Simulation summary

## ScHfSnN [P-6m2, no. 187]
SevenNet-0 (machine-learned potential) results
volume: 17.1 Å³/atom

## LaSc<sub>2</sub>Al<sub>3</sub> [P4/mmm, no. 123]
rMS-RPBEl results
volume: 22.1 Å³/atom